| Compound | Space group | Method | Computed band gap [eV] | measured |
|---|---|---|---|---|
| CdP₄ | P2₁/c, monoclinic | DFT (PBEsol) | 0.16 | band gap = 1.15 eV (monoclinic, polycrystal, thermal gap from electrical measurements, resistivity and Hall constant) |